First-principles data

When gaseous Se(NCO)2⁺ (doublet, cation of: bis(isocyanato)selenium) is calculated with ωB97X-D3(BJ), the min. Se-N distance (centre to ligand) is 1.738 angstrom, the longest Se–N distance from the central atom to a ligand is 1.760 angstrom and the angle N-Se-N is 101 degrees.